Relaxed structures from a DFT study of interstitial H near the interface of Al2O3 on Ge(001)

They can include metastable forms and reference structures, such as a clean host or a free molecule. Learned potentials proposed many of the starting structures, and made any amorphous part.

A periodic cell (Al52Ge96H5O90, charge +1), relaxed in r2SCAN:
243
Lattice="11.3521 0 0 0 11.3521 0 0.9681 0.4424 29.8057" pbc="T T T"
O 8.49 8.755 0.091
Ge 5.014 10.575 0.422
Ge 2.054 1.97 0.515
Ge 4.389 4.238 0.463
Ge 7.461 1.429 0.69
Ge 10.586 4.884 0.734
Ge 1.065 6.545 0.818
Ge 7.437 7.441 0.838
Ge 9.854 9.71 0.887
Ge 3.349 0.328 1.884
Ge 5.966 2.947 1.911
Ge 0.294 3.042 1.917
Ge 3.076 5.746 1.949
Ge 5.822 8.807 1.986
Ge 8.842 5.859 2.102
Ge 0.229 8.478 2.074
Ge 8.762 0.075 2.192
Ge 1.753 10.128 3.214
Ge 4.462 7.258 3.334
Ge 10.282 1.56 3.385
Ge 7.337 4.412 3.367
Ge 4.633 1.602 3.494
Ge 1.762 4.312 3.46
Ge 7.332 10.008 3.544
Ge 10.185 7.234 3.624
Ge 0.365 0.142 4.772
Ge 8.802 2.982 4.78
Ge 5.936 5.859 4.777
Ge 3.081 8.689 4.76
Ge 5.982 0.139 4.907
Ge 3.164 2.952 4.901
Ge 0.32 5.752 4.867
Ge 8.774 8.655 4.972
Ge 1.703 7.248 6.237
Ge 4.523 10.057 6.237
Ge 10.261 10.111 6.249
Ge 1.74 1.524 6.281
Ge 7.423 1.568 6.27
Ge 4.566 4.43 6.252
Ge 10.223 4.364 6.25
Ge 7.351 7.203 6.298
Ge 8.851 0.163 7.686
Ge 0.29 2.957 7.664
Ge 5.986 2.996 7.665
Ge 3.14 5.838 7.66
Ge 8.816 5.789 7.668
Ge 0.284 8.652 7.665
Ge 5.945 8.657 7.67
Ge 3.151 11.46 7.687
Ge 4.574 1.549 9.092
Ge 10.254 1.567 9.118
Ge 1.716 4.396 9.077
Ge 7.423 4.378 9.09
Ge 4.552 7.24 9.086
Ge 10.22 7.221 9.102
Ge 1.718 10.055 9.073
Ge 7.398 10.073 9.076
Ge 6.027 0.162 10.522
Ge 3.104 2.936 10.5
Ge 8.825 2.972 10.525
Ge 6.001 5.819 10.452
Ge 11.664 5.812 10.525
Ge 3.122 8.644 10.481
Ge 8.797 8.648 10.516
Ge 0.342 11.493 10.484
Ge 4.58 4.384 11.81
Ge 10.274 4.346 11.946
Ge 7.366 7.205 11.937
Ge 1.729 7.266 11.945
Ge 4.531 10.081 11.856
Ge 10.251 10.114 11.862
Ge 1.704 1.519 11.996
Ge 7.458 1.562 11.99
Ge 3.192 5.768 13.24
Ge 5.95 3.02 13.291
Ge 8.847 5.783 13.316
Ge 5.894 8.666 13.28
Ge 11.667 8.771 13.311
Ge 3.169 11.434 13.381
Ge 8.989 11.532 13.386
Ge 11.576 2.862 13.458
Ge 7.386 10.109 14.547
Ge 1.834 4.301 14.642
Ge 10.264 7.301 14.644
Ge 4.678 1.478 14.733
Ge 7.484 4.285 14.748
Ge 4.472 7.224 14.732
Ge 1.663 10.158 14.896
Ge 10.151 1.622 15.159
Ge 11.781 5.856 15.833
Ge 6.265 6.031 15.903
Ge 8.658 8.632 15.939
Ge 6.479 0.464 15.975
Ge 3.144 2.787 16.116
Ge 2.756 8.343 16.143
Ge 7.952 2.45 16.381
O 7.588 7.198 16.518
Ge 0.611 0.43 16.575
O 1.487 7.041 16.846
H 11.035 5.168 16.991
O 1.81 1.913 17.119
O 6.392 3.131 17.378
O 9.035 9.53 17.372
H 5.991 11.404 17.351
O 3.515 9.057 17.506
O 3.623 3.573 17.653
O 5.89 5.88 17.713
O 8.704 2.299 18.078
O 11.774 10.927 18.068
Al 6.955 7.295 18.237
O 6.339 8.922 18.248
Al 5.274 4.237 18.379
Al 1.87 3.156 18.59
Al 1.026 6.724 18.61
Al 4.682 9.007 18.751
O 1.729 5.079 18.869
Al 7.027 2.357 18.98
O 11.436 3.035 19.014
Al 8.528 9.37 19.049
O 5.791 1.177 19.183
O 10.788 6.172 19.347
O 8.293 7.558 19.314
O 1.339 8.264 19.273
Al 11.802 9.75 19.398
Al 9.864 2.198 19.544
H 4.478 6.631 19.562
O 6.533 3.891 19.733
O 4.376 4.951 19.773
O 4.65 7.582 19.796
O 10.164 9.146 19.857
O 4.463 10.288 19.961
O 7.724 10.588 20.044
Al 11.203 4.543 20.063
O 2.553 3.014 20.236
Al 6.022 11.202 20.198
O 8.079 1.86 20.365
Al 2.728 4.89 20.425
Al 9.879 7.404 20.358
O 10.242 0.675 20.56
O 9.748 3.716 20.68
O 1.373 10.7 20.709
Al 3.102 10.465 21.117
Al 5.635 4.447 21.153
O 1.04 4.911 21.333
O 2.993 6.436 21.362
Al 8.514 11.648 21.372
Al 8.402 3.088 21.624
Al 4.471 7.497 21.639
Al 11.598 0.423 21.663
O 5.683 6.122 21.737
O 8.78 7.009 21.798
O 11.17 7.328 21.758
Al 2.698 2.372 21.889
O 3.463 0.659 22.009
O 4.527 3.363 22.043
Al 1.374 6.535 22.035
O 6.266 11.489 21.977
O 6.197 8.503 22.128
O 3.44 9.015 22.1
O 0.95 1.882 22.322
O 7.258 4.197 22.333
Al 7.094 6.992 22.284
O 8.802 1.647 22.595
O 8.481 10.313 22.69
Al 4.917 0.604 23.057
Al 10.013 7.094 23.088
Al 6.742 9.861 23.135
O 11.246 10.88 23.168
O 2.556 3.24 23.504
O 1.641 6.745 23.692
Al 4.276 3.476 23.804
Al 3.806 9.114 23.838
O 7.422 6.447 23.945
O 5.095 10.39 23.884
Al 9.735 10.244 24.002
Al 0.873 2.696 24.069
Al 7.103 4.587 24.099
O 4.426 7.55 24.209
O 9.971 8.448 24.202
O 4.823 1.843 24.294
Al 8.84 1.83 24.309
O 10.338 5.772 24.261
O 10.264 2.895 24.442
O 5.294 4.787 24.501
O 7.354 2.77 24.581
Al 1.006 10.922 24.587
O 2.55 10.039 24.69
Al 12.068 5.919 24.801
O 7.11 9.117 24.844
O 8.988 11.563 25.016
O 1.283 1.239 25.071
O 0.852 4.229 25.201
Al 9.89 4.39 25.42
Al 4.867 6.356 25.39
Al 7.633 7.469 25.381
O 11.173 10.073 25.602
O 8.117 4.724 25.693
Al 10.686 8.262 25.978
Al 5.138 1.481 26.053
O 6.546 0.395 26.193
O 11.958 6.969 26.212
Al 7.263 3.253 26.345
Al 6.4 9.986 26.283
O 6.294 6.899 26.439
O 9.014 7.647 26.438
Al 3.203 10.165 26.413
O 3.693 0.588 26.466
O 2.742 3.093 26.656
O 3.735 5.883 26.666
Al 2.097 1.446 26.785
O 5.603 3.005 26.808
Al 8.36 11.69 26.762
O 8.477 2.162 26.931
O 4.848 9.591 26.926
Al 0.898 3.837 26.982
O 2.737 8.494 26.953
O 10.43 4.059 27.067
O 1.661 10.974 27.244
Al 2.118 6.825 27.285
O 7.884 9.97 27.34
O 11.912 2.169 27.512
Al 11.23 10.585 27.464
Al 3.477 4.343 27.588
O 9.951 11.757 27.598
O 10.68 8.922 27.683
Al 10.114 2.286 27.787
O 1.782 5.08 27.877
Al 8.951 8.678 27.977
Al 6.374 6.823 28.258
Al 3.856 8.601 28.434
O 6.207 5.181 28.833
O 7.973 7.454 28.907
H 5.54 10.519 28.879
O 2.592 1.365 28.987
O 2.534 7.327 28.977
Al 2.105 11.048 29.017
O 5.232 7.789 29.054
H 10.971 5.059 29.166
O 11.742 10.806 29.323
O 9.592 2.614 29.449
O 3.953 3.769 29.354
O 3.281 9.926 29.43
O 7.311 0.749 29.657

A periodic cell (Al52Ge96H5O90, charge -1), relaxed in r2SCAN:
243
Lattice="11.3521 0 0 0 11.3521 0 0.9681 0.4424 29.8057" pbc="T T T"
O 8.53 8.751 0.09
Ge 5.018 10.577 0.42
Ge 2.068 1.958 0.532
Ge 4.401 4.229 0.485
Ge 7.488 1.426 0.687
Ge 10.598 4.88 0.728
Ge 1.08 6.54 0.812
Ge 7.467 7.449 0.829
Ge 9.887 9.711 0.874
Ge 3.361 0.322 1.901
Ge 5.982 2.937 1.919
Ge 0.302 3.04 1.918
Ge 3.082 5.74 1.957
Ge 5.832 8.802 1.971
Ge 8.853 5.858 2.1
Ge 0.247 8.474 2.072
Ge 8.781 0.067 2.189
Ge 1.76 10.126 3.222
Ge 4.47 7.26 3.33
Ge 10.288 1.56 3.387
Ge 7.343 4.415 3.369
Ge 4.644 1.599 3.506
Ge 1.763 4.31 3.467
Ge 7.336 10.006 3.537
Ge 10.193 7.235 3.623
Ge 0.365 0.141 4.778
Ge 8.804 2.981 4.783
Ge 5.937 5.86 4.78
Ge 3.087 8.686 4.763
Ge 5.989 0.133 4.914
Ge 3.165 2.949 4.908
Ge 0.32 5.75 4.873
Ge 8.772 8.652 4.972
Ge 1.703 7.248 6.24
Ge 4.522 10.054 6.244
Ge 1.735 1.524 6.289
Ge 7.422 1.571 6.276
Ge 4.562 4.434 6.257
Ge 10.219 4.364 6.256
Ge 7.344 7.206 6.306
Ge 10.253 10.113 6.253
Ge 8.841 0.162 7.696
Ge 0.281 2.955 7.675
Ge 5.978 2.997 7.668
Ge 3.133 5.839 7.67
Ge 8.806 5.787 7.674
Ge 0.277 8.65 7.665
Ge 5.936 8.658 7.687
Ge 3.142 11.454 7.693
Ge 4.563 1.548 9.09
Ge 10.24 1.567 9.131
Ge 1.704 4.398 9.086
Ge 7.409 4.381 9.097
Ge 4.534 7.245 9.105
Ge 10.206 7.227 9.102
Ge 1.701 10.052 9.081
Ge 7.384 10.08 9.094
Ge 6.001 0.169 10.541
Ge 3.091 2.927 10.497
Ge 8.8 2.97 10.537
Ge 5.992 5.827 10.466
Ge 11.643 5.819 10.529
Ge 3.095 8.647 10.503
Ge 8.785 8.649 10.525
Ge 11.672 11.483 10.497
Ge 4.564 4.377 11.8
Ge 10.245 4.358 11.944
Ge 4.504 10.088 11.877
Ge 10.225 10.112 11.888
Ge 1.691 1.506 11.995
Ge 7.43 1.567 12.016
Ge 7.354 7.222 11.953
Ge 1.687 7.272 11.966
Ge 3.174 5.766 13.215
Ge 5.928 3.041 13.314
Ge 8.827 5.792 13.332
Ge 5.871 8.677 13.296
Ge 11.545 2.852 13.421
Ge 11.618 8.77 13.363
Ge 3.128 11.424 13.418
Ge 8.94 11.519 13.413
Ge 1.802 4.287 14.585
Ge 7.348 10.103 14.612
Ge 4.649 1.489 14.743
Ge 4.445 7.217 14.701
Ge 10.186 7.32 14.707
Ge 7.426 4.354 14.777
Ge 1.619 10.148 14.956
Ge 10.104 1.66 15.125
Ge 11.791 5.864 15.779
Ge 6.446 0.496 16.016
Ge 6.214 6.094 15.973
Ge 3.097 2.802 16.093
Ge 2.789 8.341 16.147
Ge 8.534 8.594 16.057
Ge 7.892 2.514 16.383
Ge 11.865 0.477 16.555
O 7.417 7.271 16.654
O 1.606 6.933 16.768
H 11.073 5.192 16.971
O 1.746 1.923 17.062
O 3.808 9.082 17.301
O 6.375 3.216 17.359
O 9.04 9.526 17.41
H 5.953 11.513 17.411
O 3.556 3.569 17.629
O 5.699 5.889 17.684
O 8.695 2.382 18.049
O 11.563 11.127 18.094
O 6.417 9.174 18.289
Al 5.214 4.266 18.389
Al 0.893 6.712 18.503
Al 1.803 3.126 18.563
Al 6.526 7.386 18.56
O 1.619 5.056 18.81
O 0.955 8.358 18.84
Al 4.631 9.193 18.846
Al 7.067 2.529 18.986
O 11.381 3.036 18.97
Al 8.236 9.382 19.015
O 5.775 1.435 19.23
O 10.694 6.17 19.33
Al 11.559 9.822 19.338
O 8.094 7.554 19.377
Al 9.853 2.214 19.547
O 5.048 7.63 19.609
H 2.978 9.114 19.638
O 6.612 4.076 19.711
O 4.323 4.772 19.831
O 9.956 9.184 19.884
Al 11.181 4.564 20.025
O 4.645 10.527 20.01
O 7.718 10.745 20.042
O 2.466 2.981 20.207
Al 6.082 11.455 20.233
Al 2.657 4.89 20.326
Al 9.726 7.431 20.303
O 8.095 1.942 20.352
O 10.239 0.706 20.569
O 9.768 3.739 20.696
O 1.272 10.654 20.66
Al 3.076 10.272 20.87
O 2.862 6.563 21.022
Al 5.6 4.452 21.132
Al 4.421 7.46 21.244
O 1.024 4.918 21.298
Al 8.548 0.333 21.37
Al 11.613 0.406 21.641
Al 8.412 3.144 21.629
O 11.146 7.365 21.709
Al 2.703 2.31 21.843
O 5.58 6.136 21.759
O 8.748 6.943 21.815
Al 1.349 6.569 21.928
O 3.402 0.593 21.975
O 4.583 3.284 22.041
O 3.539 8.93 22.038
O 6.318 11.606 22.032
O 6.309 8.546 22.138
O 0.935 1.874 22.317
Al 7.038 6.988 22.291
O 7.255 4.228 22.35
O 8.825 1.694 22.582
O 8.52 10.362 22.691
Al 4.863 0.585 23.01
Al 10.012 7.093 23.044
Al 6.778 9.91 23.11
O 11.269 10.872 23.161
O 2.569 3.222 23.461
O 1.723 6.661 23.581
Al 4.29 3.441 23.777
Al 3.886 9.07 23.758
O 5.124 10.392 23.869
Al 0.895 2.676 24.027
O 7.376 6.436 23.968
Al 9.764 10.245 23.981
Al 7.099 4.582 24.108
O 10.373 5.778 24.238
O 10 8.443 24.18
O 4.807 1.811 24.294
Al 8.858 1.828 24.291
O 10.285 2.886 24.452
O 5.291 4.755 24.528
O 4.442 7.618 24.451
Al 1.062 10.892 24.538
O 7.364 2.75 24.594
O 2.598 9.998 24.649
Al 12.124 5.905 24.723
O 7.149 9.134 24.861
O 1.315 1.216 25.044
O 9.028 11.567 25.017
O 0.882 4.221 25.178
Al 9.922 4.394 25.402
Al 4.912 6.326 25.444
Al 7.638 7.477 25.373
O 11.228 10.055 25.586
O 8.147 4.703 25.691
Al 10.724 8.244 25.937
Al 5.163 1.465 26.028
O 12.026 6.964 26.144
O 6.573 11.735 26.202
Al 7.289 3.232 26.344
Al 6.417 9.977 26.283
O 9.046 7.633 26.415
Al 3.248 10.125 26.362
O 3.722 0.562 26.458
O 6.349 6.874 26.485
Al 2.118 1.418 26.73
O 2.764 3.071 26.653
O 3.788 5.861 26.733
Al 8.389 11.677 26.75
O 5.63 2.978 26.823
O 8.492 2.146 26.964
Al 0.923 3.82 26.951
O 2.761 8.493 26.98
O 4.882 9.596 26.99
O 10.459 4.046 27.056
O 1.698 10.958 27.235
Al 2.159 6.811 27.269
O 7.91 9.962 27.351
Al 11.267 10.565 27.429
O 11.942 2.149 27.489
Al 3.489 4.315 27.598
O 9.986 11.736 27.588
O 10.714 8.899 27.661
Al 10.145 2.269 27.772
O 1.791 5.063 27.867
Al 8.982 8.661 27.941
Al 6.401 6.817 28.284
Al 3.892 8.607 28.44
O 6.259 5.181 28.89
O 8.01 7.452 28.906
H 5.537 10.546 28.869
O 2.615 1.348 29.017
O 2.561 7.305 28.979
Al 2.141 11.029 28.998
O 5.257 7.78 29.09
H 10.985 5.051 29.16
O 11.775 10.788 29.31
O 3.969 3.759 29.371
O 9.637 2.592 29.452
O 3.296 9.904 29.476
O 7.323 0.749 29.675

A periodic cell (Al52Ge96H5O90, charge -1), relaxed in r2SCAN:
243
Lattice="11.3521 0 0 0 11.3521 0 0.9681 0.4424 29.8057" pbc="T T T"
O 8.518 8.754 0.101
Ge 5.021 10.57 0.431
Ge 2.078 1.952 0.533
Ge 4.409 4.224 0.489
Ge 7.49 1.417 0.706
Ge 10.602 4.876 0.729
Ge 1.086 6.533 0.821
Ge 7.462 7.441 0.834
Ge 9.881 9.704 0.891
Ge 3.361 0.316 1.908
Ge 5.984 2.933 1.928
Ge 0.303 3.03 1.915
Ge 3.085 5.729 1.966
Ge 5.829 8.791 1.979
Ge 8.854 5.85 2.101
Ge 0.246 8.465 2.081
Ge 8.779 0.058 2.208
Ge 1.757 10.12 3.229
Ge 4.468 7.251 3.34
Ge 10.289 1.556 3.393
Ge 7.345 4.41 3.376
Ge 4.644 1.594 3.512
Ge 1.761 4.298 3.47
Ge 7.332 9.993 3.548
Ge 10.191 7.224 3.628
Ge 0.363 0.135 4.785
Ge 8.804 2.974 4.789
Ge 5.936 5.853 4.787
Ge 3.084 8.68 4.771
Ge 5.985 0.125 4.92
Ge 3.163 2.94 4.913
Ge 0.317 5.74 4.877
Ge 8.77 8.641 4.979
Ge 1.697 7.24 6.244
Ge 1.734 1.517 6.296
Ge 7.418 1.563 6.28
Ge 4.558 4.426 6.26
Ge 10.217 4.357 6.263
Ge 7.343 7.197 6.314
Ge 4.518 10.049 6.252
Ge 10.249 10.107 6.257
Ge 8.834 0.153 7.701
Ge 0.279 2.948 7.68
Ge 5.974 2.989 7.671
Ge 3.127 5.83 7.671
Ge 8.804 5.779 7.683
Ge 0.273 8.645 7.669
Ge 5.932 8.651 7.69
Ge 3.138 11.449 7.702
Ge 4.558 1.545 9.099
Ge 10.237 1.556 9.13
Ge 1.697 4.394 9.092
Ge 7.403 4.37 9.101
Ge 4.529 7.236 9.102
Ge 10.202 7.224 9.107
Ge 1.699 10.044 9.088
Ge 7.376 10.072 9.102
Ge 5.989 0.159 10.549
Ge 3.085 2.928 10.505
Ge 8.8 2.959 10.533
Ge 5.983 5.819 10.464
Ge 11.64 5.821 10.534
Ge 3.092 8.633 10.504
Ge 8.779 8.642 10.533
Ge 11.665 11.475 10.501
Ge 4.552 4.386 11.81
Ge 10.234 4.363 11.935
Ge 4.489 10.072 11.886
Ge 10.224 10.1 11.896
Ge 1.678 1.507 11.994
Ge 7.43 1.556 12.008
Ge 7.341 7.211 11.954
Ge 1.688 7.27 11.98
Ge 3.168 5.771 13.246
Ge 5.928 3.035 13.292
Ge 8.808 5.78 13.331
Ge 5.87 8.669 13.305
Ge 11.546 2.88 13.409
Ge 11.609 8.754 13.38
Ge 3.097 11.407 13.412
Ge 8.937 11.51 13.412
Ge 1.793 4.296 14.612
Ge 7.365 10.074 14.623
Ge 4.641 1.474 14.683
Ge 4.447 7.224 14.739
Ge 10.194 7.275 14.709
Ge 7.422 4.325 14.776
Ge 1.579 10.157 14.984
Ge 10.105 1.679 15.083
Ge 11.751 5.811 15.843
Ge 6.429 0.484 15.969
Ge 3.117 2.778 16.045
Ge 6.229 6.073 15.984
Ge 8.568 8.559 16.064
Ge 2.748 8.351 16.157
Ge 7.902 2.466 16.37
Ge 11.829 0.547 16.539
O 7.454 7.227 16.679
O 1.524 6.987 16.757
O 1.808 1.847 17.003
H 10.991 5.106 16.967
O 6.416 3.149 17.36
O 3.663 9.019 17.447
O 9.085 9.469 17.431
H 5.913 11.529 17.366
O 3.679 3.484 17.544
O 5.745 5.845 17.712
O 8.678 2.277 18.036
O 11.334 11.407 18.117
O 6.488 9.125 18.24
Al 5.204 4.184 18.323
Al 0.972 7.123 18.515
Al 1.83 2.911 18.614
Al 6.595 7.309 18.577
O 0.945 8.812 18.586
O 1.573 4.714 18.671
Al 4.79 9.149 18.724
O 11.376 2.872 18.881
Al 7.061 2.43 18.997
Al 8.294 9.343 19.034
O 5.807 1.276 19.203
H 2.42 6.913 19.171
O 10.871 6.316 19.272
Al 11.445 10.089 19.329
O 8.141 7.523 19.416
Al 9.888 2.144 19.478
O 5.079 7.665 19.637
O 6.497 3.954 19.709
O 4.212 4.746 19.72
Al 11.358 4.543 19.793
O 9.973 9.205 19.928
O 4.431 10.407 19.913
Al 2.646 5.43 19.961
O 2.497 2.387 20.105
O 7.669 10.665 20.07
Al 5.99 11.308 20.229
Al 9.831 7.439 20.333
O 8.146 1.937 20.362
O 10.25 0.604 20.557
O 9.89 3.754 20.584
O 1.311 10.715 20.684
Al 5.422 4.433 21.016
O 1.208 5.01 21.09
Al 3.059 10.519 21.08
O 3.099 6.619 21.297
Al 4.641 7.544 21.378
Al 8.536 11.661 21.359
Al 8.584 3.169 21.609
Al 11.612 0.456 21.681
O 5.718 6.053 21.658
O 11.267 7.345 21.735
Al 2.692 2.357 21.812
O 8.852 6.988 21.841
O 4.599 3.253 22.031
Al 1.482 6.526 21.999
O 3.552 9.068 22.024
O 6.229 11.492 22.01
O 3.408 0.612 22.112
O 6.26 8.417 22.156
Al 7.15 6.858 22.276
O 0.911 1.917 22.37
O 7.555 4.291 22.419
O 8.889 1.662 22.569
O 8.479 10.332 22.7
Al 4.886 0.571 23.099
Al 10.121 7.093 23.067
Al 6.755 9.827 23.124
O 11.265 10.88 23.18
O 2.586 3.239 23.467
O 1.72 6.638 23.67
Al 4.309 3.448 23.765
Al 3.845 9.077 23.776
O 5.132 10.358 23.93
O 7.399 6.433 23.987
Al 9.747 10.24 23.983
Al 0.922 2.679 24.067
Al 7.166 4.562 24.115
O 10.039 8.447 24.194
O 4.827 1.826 24.327
Al 8.869 1.823 24.281
O 10.391 5.771 24.281
O 4.438 7.592 24.374
O 10.288 2.881 24.481
O 5.331 4.75 24.499
O 7.372 2.722 24.618
Al 1.045 10.899 24.572
O 2.581 9.998 24.673
Al 12.122 5.883 24.802
O 7.157 9.115 24.859
O 9.023 11.564 25.022
O 1.325 1.214 25.079
O 0.897 4.197 25.222
Al 9.928 4.377 25.435
Al 4.925 6.321 25.406
Al 7.656 7.465 25.385
O 11.229 10.059 25.62
O 8.156 4.688 25.721
Al 10.737 8.248 25.966
Al 5.159 1.475 26.064
O 6.569 0.389 26.219
O 12.024 6.956 26.205
Al 6.419 9.98 26.277
Al 7.289 3.223 26.363
O 9.057 7.638 26.427
Al 3.251 10.12 26.385
O 3.728 0.552 26.473
O 6.347 6.877 26.477
O 2.777 3.05 26.675
O 3.803 5.845 26.702
Al 2.126 1.405 26.772
O 5.617 3 26.846
Al 8.389 11.682 26.762
O 8.483 2.144 27.01
Al 0.943 3.803 26.995
O 2.782 8.475 26.982
O 4.89 9.588 26.991
O 10.473 4.036 27.089
Al 2.182 6.793 27.287
O 7.911 9.961 27.346
O 1.706 10.942 27.26
O 11.95 2.136 27.53
Al 11.269 10.565 27.456
Al 3.542 4.295 27.585
O 9.986 11.736 27.601
O 10.715 8.901 27.689
Al 10.147 2.264 27.801
O 1.834 5.048 27.886
Al 8.982 8.665 27.954
Al 6.404 6.812 28.279
Al 3.903 8.598 28.45
O 6.253 5.175 28.883
O 8.011 7.448 28.908
H 5.545 10.54 28.878
O 2.636 1.332 29.018
O 2.577 7.299 28.99
Al 2.145 11.016 29.023
O 5.268 7.774 29.095
H 10.992 5.053 29.158
O 11.776 10.793 29.332
O 3.99 3.742 29.376
O 9.65 2.584 29.483
O 3.304 9.891 29.486
O 7.328 0.742 29.689
